## Sr2Ca2Mg2P2BiSb [Cm]
DFT-r2SCAN results
conduction-band effective mass: 0.34 m₀